Computed values

Formula	Symmetry	Case	Method	ΔE vs. the undeformed cell [meV per atom]	Mean biaxial stress (tension positive) [GPa]
Ni2Cu3	C2/m	-0.75% biaxial strain in the (100) plane	GGA-PBEsol	1.311	-2.424